Computed values

| formula | space group | case | theory | remark | result |
|---|---|---|---|---|---|
| Mg4Pb4Te3SSe4 | P1 | - | hybrid DFT (HSE06) | doubtful | average electron effective mass 0.25 m₀ |
| TiIrCoSi | F-43m | (110) surface, 10.4 Å film | DFT-LDA | not the ground state | magnetic moment 0.15 μB/atom |
| SrNiSi3 | I4mm | (100) surface plane, 6.2-Å-thick slab | MACE-MPA-0 (machine-learned potential) | - | surface energy σ 0.93 J/m² |
| NbWMo2Se8 | Imm2 | V_Se[0] defect (site 1 of 4), 24-site supercell | optB88-vdW | doubtful: the cells may differ in a second way, such as a distortion that only some of them made, so their differences needn't come from the stated change | DOS near EF (about ±0.4 eV) 0.167 states/eV per atom |
| Heusler UNi2Sn | - | (110) surface plane, 4.5-Å-thick slab | DFT (PBEsol) | - | mean nearest-neighbour distance 2.596 Å; vertical distance between the film's topmost and bottommost nuclei 2.913 Å; minimum interatomic distance 2.595 Å |
| zirconium monochloride (ZrCl) | P-3m1 | - | HSE03 | - | computed band gap Eg 0.00 eV |
| La4CoTe2 | I4/mmm | - | hybrid DFT (HSE06) | - | computed band gap Eg 0.00 eV |
| palladium silicide (Pd2Si) | P31m | As_Pd defect (4-fold site), sublattice concentration 1/18 | r2SCAN+SOC | - | energy of substitution 3.31 eV |
| Y6GaSb2 | P31m | - | DFT (r2SCAN) | - | lattice parameter a 8.229 Å; cell parameter along the c axis 4.304 Å |
| La4Ir3RhAu2 | Cm | - | PBEsol+DMFT | - | largest persistent d-electron local moment in the paramagnet 0.034 μ_B; highest instantaneous on-site magnetic moment of the d electrons 1.196 μ_B; quasiparticle mass renormalization 1.017 |
| AuSn2Sb | R-3m | (10-10) surface, 7.3 Å film | DFT (r2SCAN) | - | surface energy σ 0.39 J/m² |
| Cs2IrOCl5 | Cmcm | (001) surface plane, 8.6-Å-thick slab | DFT (r2SCAN) | - | electron affinity 5.07 eV |
| AlSnO3 | P-31m | - | DFT (r2SCAN) | - | hole effective mass (harmonic mean over directions) 0.537 m₀ |
| weberite Na2NiGaF7 | - | Pb_Na defect (site 1 of 2), sublattice concentration 1/8 | N12 | not the ground state; doubtful: it includes the strain energy of another functional's geometry | energy of substitution 2.43 eV |
| Ta6MoW4Co | Imm2 | - | EAM (force field) | - | S-wave velocity of the polycrystalline material 2.268 km s⁻¹; θD from the mean sound velocity 297.0 K |
| Zr3AlS | Cmcm | Al_S[0] defect, 30-site supercell | DFT (r2SCAN) | - | average outward movement of the atoms coordinating the defect site 0.104 Å; displacement d_max of the most displaced host atom 0.122 Å |
| NiCu3Al2 | P3m1 | Si_Al defect (site 3 of 4), 25% Si substitution | PBEsol+DMFT | - | largest persistent d-electron local moment in the paramagnet 0.307 μ_B; highest instantaneous on-site magnetic moment of the d electrons 1.019 μ_B |
| PtHg4Cu3 | Pmmm | - | hybrid DFT (HSE06) | - | computed band gap Eg 0.00 eV |
| TiPt4Au4 | Cm | - | DFT (PBEsol) | - | DOS near EF (about ±0.4 eV) 0.420 states/eV per atom; mixing enthalpy with respect to I4/mmm TiPt8 and I4/mmm TiAu8 -11.07 meV/atom |
| Mg2CdN2 | I4/mmm | - | PET-OMAD-S (machine-learned potential) | - | c44 46.90 GPa; Poisson's ratio (Voigt–Reuss–Hill average) 0.251; longitudinal wave velocity of the polycrystalline aggregate 6.387 km s⁻¹; S-wave velocity of the polycrystalline material 3.681 km s⁻¹; θD from the mean sound velocity 520.2 K |
| PtAu3 | P-6m2 | - | hybrid DFT (HSE06) | - | computed band gap Eg 0.00 eV |
| Hf3Zr3NiSb2 | P31m | neutral Ni-on-Hf antisite, 27-atom cell | hybrid DFT (HSE06) | - | DOS near EF (about ±0.4 eV) 0.492 states/eV per atom |
| In2SiS3 | P-1 | 2D sheet, 2 monolayers | rVV10 | - | mean nearest-neighbour distance 2.400 Å; out-of-plane distance between the outermost atoms 10.18 Å; mean interlayer distance 5.909 Å |
| Cd4Se3Te | Pm | P_Se defect (site 3 of 3), sublattice concentration 1/12 | DFT-LDA | - | computed gap between the highest occupied and lowest unoccupied levels 0.000 eV |